With DFT (r2SCAN), we obtain for W lattice self-diffusion (remark: this method missed its lab check) a W monovacancy formation energy of 3.56 eV and a self-interstitial formation energy E_f^SIA of W of 11.03 eV.